Simulation summary

At the PBEsol level, Ga3AlP3As (Pm) shows a volume per atom of 21 Å³/atom.
According to r2SCAN, a neutral missing Sr atom in Bi3GePd4Sr2 (P-4m2, No. 115) (supercell size: 30 atoms) has an electronic DOS in a window of about ±0.4 eV centered on the Fermi energy of 0.495 states/eV per atom.
At the r2SCAN+rVV10 level, the (11-20) face of LaAuCu2 intermetallic (R3m, No. 160) (6.4 Å thick layer) (remark: doubtful: it includes the strain energy of another functional's geometry) shows a γ_surf of 1.3 J m⁻².
At the r2SCAN level, the (110) surface of YRhPdZn (F-43m) (6.8 Å film) shows an electron work function of 3.6 eV.
According to LDA, a neutral N interstitial in Mg14InGa (P4/mmm) (64-atom cell, from the pure elements) (remark: doubtful: it includes the strain energy of another functional's geometry) has a defect formation energy of -1.4 eV.
At the r2SCAN level, a Ti-for-Y substitution in yttrium cobalt silicide YCoSi (P4/nmm, No. 129) (site fraction 1/8) shows a unit cell dimension a of 3.850 Å, a c lattice constant of 6.873 Å, a mean dopant–neighbour distance over the 8 closest atoms of 2.636 Å and a relative change in mean atomic volume of -3.137 %.
According to PBEsol, CaMn3V4O12 (Im-3) has an electronic DOS in a window of about ±0.4 eV centered on the Fermi energy of 0.495 states/eV per atom, a DOS spin polarization near E_F of 46.25 % and a maximum local spin moment of 3.603 μ_B.
At the r2SCAN+SOC level, a neutral missing Te atom (site 5 of 8) in cadmium mercury telluride Cd3Hg5Te8 (Cm, No. 8) (32-atom supercell, elemental reference states) (remark: doubtful: it includes the strain energy of another functional's geometry) shows a defect formation energy of 2.0 eV.
At the r2SCAN level, the (001) surface of FePt2Ni6 (C2/m) (7.2 Å film) shows an average distance from each atom to its closest neighbor of 2.447 Å, a film thickness (nucleus to nucleus) of 6.141 Å and a minimum distance between any two atoms of 2.428 Å.
According to PBEsol, the (110) face of TaNbMoMn intermetallic (P4mm, No. 99) (6.6 Å thick layer) has an electronic DOS in a window of about ±0.2 eV centered on the Fermi energy of 1.092 states/eV per atom and a maximum local spin moment of 1.879 μ_B.
According to r2SCANh, a Lu-for-Zr substitution (site 1 of 2) in barium zirconium oxide Ba2Zr3O8 (C2/m, No. 12) (site fraction 1/6) (remark: doubtful: the cell isn't fully relaxed) has a computed largest energy gap near the Fermi level of 4.610 eV, a total spin moment m_s of the cell of 1 μ_B and a maximum local spin moment of 0.197 μ_B.
According to r2SCAN+D3(BJ)-ATM, the palladium niobium telluride PdNb2Te6 (C2/m, No. 12) has a volume per atom of 27 Å³/atom.
At the rMS-RPBEl level, the (110) face of lanthanum ruthenium selenide La5RuSe4 (I4/m, No. 87) (13.4 Å thick layer) (remark: doubtful: it includes the strain energy of another functional's geometry) shows a γ_surf of 0.5 J m⁻².
According to HISS, a (100) film of Ag2Sn (about 7 Å thick, with Zr for the outermost Sn) has an electron work function of 3.5 eV.
At the PBEsol level, In4Sn4Bi3Sb (P-43m) shows a highest Gamma-point phonon wavenumber of the calculated cell of 108.1 cm^-1 and an energy relative to the composition-weighted average of InSnBi and InSnSb in their F-43m forms of -0.628 meV per atom.
According to HISS, a nanosheet of 1T-NbTe2 (P-3m1, No. 164) (2-layer) has an electronic DOS in a window of about ±0.2 eV centered on the Fermi energy of 0.477 states/eV per atom.